## tetragonal Ba3Sc2Cu2O5S2 in I4/mmm, tetragonal, uniaxial strain ε = -2.25% along [001]
r²SCAN+D3(BJ)-ATM results
static dielectric constant ε_0: 20.8

## rhombohedral CaHOF in R3m, rhombohedral, biaxial ε_∥ = +0.8%, (0001) plane
r2SCAN results
static dielectric constant ε_0: 5.2

## LaAlF6 in Fm-3m
PBEsol results
static dielectric constant ε_0: 5.8

## orthorhombic BeZn4Se4Te in Imm2, orthorhombic
PBEsol results
remark: doubtful
static dielectric constant ε_0: 10.3

## Al3GaO6 in Pc, -1% uniaxial strain along [010]
r2SCAN results
static dielectric constant ε_0: 12.9

## orthorhombic InZrF5 in Imm2, orthorhombic
r2SCAN results
static dielectric constant ε_0: 11.8

## AgZn2AlS4 in I-42m
PBEsol results
static dielectric constant ε_0: 8.9

## tetragonal ordered MgS0.2Te0.8 in I-4m2, tetragonal
r²SCAN+D3(BJ) results
static dielectric constant ε_0: 7.2

## monoclinic Sn2HfGeN4 in Cm, monoclinic, +3% strain along the [010] axis, no transverse cell relaxation
PBEsol results
static dielectric constant ε_0: 22.4

## tetragonal MgBr2 in I-42d, tetragonal, in the MgCl2 lattice
PBEsol results
static dielectric constant ε_0: 4.9

## rhombohedral YWN3 in R3c, rhombohedral, uniaxial strain ε = -3% along [11-20]
PBEsol results
remark: doubtful: two programs disagree under PBEsol
static dielectric constant ε_0: 83.3

## trigonal SrNiSO6 in P312, trigonal
LDA results
remark: doubtful
static dielectric constant ε_0: 11.2

## CsK2Rb2F5 in C2/m, -3% uniaxial strain along [001], other dimensions held
PBEsol results
static dielectric constant ε_0: 7.1

## monoclinic ordered Ba0.2Sr0.8O in C2/m, monoclinic
PBEsol results
static dielectric constant ε_0: 25.7

## 4H-SiC
r2SCAN results
static dielectric constant ε_0: 10.0
expt.: static permittivity 9.7 (4H, 300 K)

## rhombohedral NaRhSe2 in R-3m, rhombohedral
r2SCAN results
remark: doubtful
static dielectric constant ε_0: 15.3

## orthorhombic Bi2GeO5 in Cmc2_1, orthorhombic
PBEsol results
static dielectric constant ε_0: 31.5

## rhombohedral SrB2HfO6 in R-3c, rhombohedral, in the BaB2HfO6 lattice
r2SCAN results
static dielectric constant ε_0: 12.8

## monoclinic YInGaAlP4 in Pm, monoclinic
PBEsol results
remark: doubtful
static dielectric constant ε_0: 13.4

## monoclinic KNaYScSe4 in P2/m, monoclinic
PBEsol results
static dielectric constant ε_0: 17.9

## triclinic Ba2SnPb3O6 in P1, triclinic
PBEsol results
static dielectric constant ε_0: 17.0

## Sr3Ga3Ge2SbO14 in P321, +1.5% biaxial strain in the (0001) plane
PBEsol results
static dielectric constant ε_0: 15.5

## monoclinic Cs3RbPd2Se4 in C2, monoclinic
r2SCAN results
remark: doubtful: the k-mesh, or the interpolation on it, may be too coarse
static dielectric constant ε_0: 9.3

## cubic CsKSe in F-43m, cubic
PBEsol results
static dielectric constant ε_0: 6.9

## wurtzite MgSe in P6_3mc, hexagonal, +2% biaxial strain parallel to (0001), zero out-of-plane strain
PBEsol results
static dielectric constant ε_0: 7.7

## monoclinic Ba2MgCaSe4 in P2/m, monoclinic
PBEsol results
static dielectric constant ε_0: 16.6

## tetragonal CuAl3P2Se2 in P-4m2, tetragonal, biaxial ε_∥ = +2%, (001) plane
PBEsol results
remark: doubtful
static dielectric constant ε_0: 10.6

## monoclinic Ca3Hf2ZrN6 in C2/m, monoclinic
PBEsol results
remark: doubtful
static dielectric constant ε_0: 69.2

## ScInN2 in P3m1
PBEsol results
static dielectric constant ε_0: 13.1

## triclinic CsGaBr3 in P-1, triclinic
PBEsol results
static dielectric constant ε_0: 6.0

## monoclinic MgBeGe2As2P2 in C2, monoclinic
PBEsol results
remark: doubtful
static dielectric constant ε_0: 13.9

## CaV2O6 in C2/m
r2SCAN results
static dielectric constant ε_0: 11.2
expt.: static permittivity 10.2 (ceramic, microwave frequency)